First-principles data

Calculations on ordered Mg0.2Cd0.2Hg0.6Te (010) (Imm2) (4.6 Å slab) with r²SCAN yield an EA of 3.71 eV. With AM05, we obtain for the (11-20) surface of Y3C2 (R-3m) (7.2 Å film) an E_vac − EF of 1.69 eV. With LDA, we obtain for a Ge-for-Si substitution (Ge_Si) in tetragonal FeSi2 (1 of 16 replaced) (remark: doubtful: it includes the strain energy of another functional's geometry) a substitution energy E_sub of 0.68 eV. With PBEsol, we obtain for a neutral Ti-on-Zn antisite in Sc2TiZnN (P4/mmm) (30-atom cell) a density of states N(E) averaged over approximately EF ± 0.4 eV of 0.785 states/eV per atom.